First-principles data

[r²SCAN+rVV10] film of hexagonal WC(10-11) on orthorhombic Fe3Al2Si4(001): work of separation = 4.27 J/m², shortest distance across = 1.96 Å, contact potential = 0.174 eV
[DFT (r2SCAN)] hexagonal DyAl3 (P63/mmc) (remark: 4f moments left out): net moment = 0.00 μB per atom
[DFT (r2SCAN)] Mo5B6 (Cmmm), (170) surface: work function = 4.95 eV
[r²SCAN+rVV10 with HSE06 band edges] tetragonal Ni3P(110) on tetragonal ThOTe(001) (remark: this method failed a lab check: a barrier's change between two metals on one substrate): electron barrier = -0.163 eV, hole barrier = 0.705 eV
[r²SCAN+rVV10] Fddd RuGa2(010) on P4/mmm Ca3BN3(110): work of separation = 1.49 J/m², shortest distance across = 1.94 Å, interface dipole = 2.46 eV
[DFT (r2SCAN)] orthorhombic Tl2Ge2O7 (Imma): net moment = 0.00 μB per atom
[DFT (r2SCAN)] Ta3C2 (R-3m): net moment = 0.00 μB per atom
[r²SCAN+rVV10] P63/mmc Ru(0001) on R-3m Ba3As2O8(0001): shortest distance across = 2.17 Å, interface dipole = 3.44 eV
[hybrid DFT (HSE06)] tetragonal Sr2NF (I41/amd): calculated band gap = 2.00 eV
[r²SCAN+rVV10] film of rhombohedral Ni3C(01-12) on hexagonal Li3As(0001) (remark: this method failed a lab check: work of separation): work of separation = 1.88 J/m²
[DFT (r2SCAN)] cubic Fe6Al2H (Fm-3m): largest atomic moment = 2.37 μB, magnetisation = 1.70 T, size of the spin polarisation at Fermi level = 1 %, lead of parallel spins over the best other order = 135 meV per magnetic atom
[a dielectric-dependent hybrid+SOC] β-Al0.5In0.25Ga1.25O3/β-Ga0.5Al1.5O3 heterostructure on β-Al0.75Ga1.25O3(010) (remark: this method failed a lab check: barrier for holes): hole barrier from the first layer into the second = 0.276 eV